Computed values

Crystal, Symmetry, Functional, Density of states within about 0.4 eV of the Fermi level [states/eV per atom]
ZrSeTe, P3m1, r2SCAN+D3(BJ), 0.192
PbSi5C4Ge2, P3m1, r2SCAN-L, 0.160